Simulation summary

transition-state theory on r²SCAN+rVV10 predicts that one Cl atom on free-standing monolayer h-BN with a divacancy (remark: not checked against measurements; bonds of the sheet break open; only between two bound sites, not for getting free; leaving the opening costs more; rough, by a factor of ten or more; no tunnelling) has a common logarithm of the rate per second of passage over the barrier through the sheet, from where it lands, at 25 °C of -1.2, a log10 of the prefactor for crossing the barrier through the sheet in s⁻¹ (from where it lands, 25 °C) of 12.4, a common logarithm of the rate per second of passage over the barrier through the sheet, from where it lands, at 400 °C of 6.4 and a log10 of the prefactor for crossing the barrier through the sheet in s⁻¹ (from where it lands, 400 °C) of 12.4.
transition-state theory on RPBE-D3(0) on r²SCAN+rVV10 geometries predicts that a single Kr atom on freestanding graphene with a pore formed by removing one C₆ ring and replacing the 6 edge atoms with O (remark: not checked against measurements; rough, by a factor of ten or more; no tunnelling) has a base-10 logarithm of the membrane-crossing rate per opening in s⁻¹ from the gas phase at 1 bar and 25 °C of -11.3 and a base-10 logarithm of the membrane-crossing rate per opening in s⁻¹ from the gas phase at 1 bar and 400 °C of -1.7.
transition-state theory on rev-vdW-DF2 on r²SCAN+rVV10 geometries gives an isolated CH4 molecule on defect-free, free-standing hexagonal bilayer SiO2 (remark: not checked against measurements; rough, by a factor of ten or more; no tunnelling) a base-10 logarithm of the membrane-crossing rate per opening in s⁻¹ from the gas phase at 1 bar and 25 °C of -29.6 and a base-10 logarithm of the membrane-crossing rate per opening in s⁻¹ from the gas phase at 1 bar and 400 °C of -10.2.
transition-state theory on rev-vdW-DF2 on r²SCAN+rVV10 geometries predicts that one He atom on free-standing monovacancy (V_C) graphene (remark: not checked against measurements; assumes that the spin changes freely; rough, by a factor of ten or more; no tunnelling) has a base-10 logarithm of the membrane-crossing rate per opening in s⁻¹ from the gas phase at 1 bar and 25 °C of -51.9 and a base-10 logarithm of the membrane-crossing rate per opening in s⁻¹ from the gas phase at 1 bar and 400 °C of -19.3.
transition-state theory on r²SCAN+rVV10 predicts that a single Cl2 molecule on freestanding graphene with a pore formed by removing one six-carbon ring and substituting N for the 6 edge atoms (remark: not checked against measurements; rough, by a factor of ten or more; no tunnelling) has a base-10 logarithm of the membrane-crossing rate per opening in s⁻¹ from the gas phase at 1 bar and 25 °C of -9.4, a common logarithm of the kinetic prefactor in s⁻¹ for transmission through one opening from gas at 1 bar and 25 °C of 3.8, a base-10 logarithm of the membrane-crossing rate per opening in s⁻¹ from the gas phase at 1 bar and 400 °C of -1.5 and a common logarithm of the kinetic prefactor in s⁻¹ for transmission through one opening from gas at 1 bar and 400 °C of 4.3.
transition-state theory on HSE06-D3(BJ) on r²SCAN+rVV10 geometries predicts that one Ar atom on free-standing monolayer h-BN with a four-atom hole (one N and its three neighbours) whose 6 rim atoms each carry one H (remark: not checked against measurements; rough, by a factor of ten or more; no tunnelling) has a base-10 logarithm of the membrane-crossing rate per opening in s⁻¹ from the gas phase at 1 bar and 25 °C of -25.0 and a base-10 logarithm of the membrane-crossing rate per opening in s⁻¹ from the gas phase at 1 bar and 400 °C of -7.7.
transition-state theory on r²SCAN+rVV10 predicts that one Ne atom on free-standing monolayer 1H-WS2 with two S vacancies, one in each face and as close as they can be (remark: not checked against measurements; bonds of the sheet break open; new bonds form within the sheet; rough, by a factor of ten or more; no tunnelling) has a base-10 logarithm of the membrane-crossing rate per opening in s⁻¹ from the gas phase at 1 bar and 25 °C of -106.7, a common logarithm of the kinetic prefactor in s⁻¹ for transmission through one opening from gas at 1 bar and 25 °C of 6.1, a base-10 logarithm of the membrane-crossing rate per opening in s⁻¹ from the gas phase at 1 bar and 400 °C of -43.6 and a common logarithm of the kinetic prefactor in s⁻¹ for transmission through one opening from gas at 1 bar and 400 °C of 6.3.
transition-state theory on r²SCAN+rVV10 predicts that the system of one He atom and a single unsupported 1H-WSe2 sheet without defects (remark: not checked against measurements; the top may be in a higher spin state; rough, by a factor of ten or more; no tunnelling) has a base-10 logarithm of the membrane-crossing rate per opening in s⁻¹ from the gas phase at 1 bar and 25 °C of -79.8, a common logarithm of the kinetic prefactor in s⁻¹ for transmission through one opening from gas at 1 bar and 25 °C of 5.7, a base-10 logarithm of the membrane-crossing rate per opening in s⁻¹ from the gas phase at 1 bar and 400 °C of -31.7 and a common logarithm of the kinetic prefactor in s⁻¹ for transmission through one opening from gas at 1 bar and 400 °C of 6.2.